First-principles data

α-V2O5(100) slab in Pmmn, no. 59, film 5.3 angstroms in thickness; HSE06; electron affinity χ: 5.27 eV; vs lab value: V2O5 (Pmmn): electron affinity = 6.46 eV